Task: estimate the transition-state theory on rev-vdW-DF2//r2SCAN+rVV10 (no better than guessing on published processes) result for the initial uptake of HfCl4 after the inhibitor butylphosphonic acid (100 Pa; a full layer wherever it stays) on bare Cu(111) surface relative to amorphous Ta2O5 with 4.7 OH nm⁻² (precursor at 10 Pa) (remark: this method missed its lab check on sticking probabilities; first steps on ideal surfaces, not a film's selectivity; one patch of a glass that a learned potential made; the limits are for a further step that takes 1 s or no time; the slab has a lower form; this approach missed its lab check on selectivity; uptake on Cu(111) is rough; uptake on Ta2O5 may be too low).
Answer: lower bound on log10 of the ratio of uptake rates, Cu(111) to Ta2O5, at 150 °C -6.1, lower bound on log10 of the ratio of uptake rates, Cu(111) to Ta2O5, at 250 °C -7.2, lower bound on log10 of the ratio of uptake rates, Cu(111) to Ta2O5, at 350 °C -7.9, upper limit of the log10 uptake-rate ratio Cu(111)/Ta2O5 at 150 °C 0.4, upper limit of the log10 uptake-rate ratio Cu(111)/Ta2O5 at 250 °C 0.6 and upper limit of the log10 uptake-rate ratio Cu(111)/Ta2O5 at 350 °C 0.7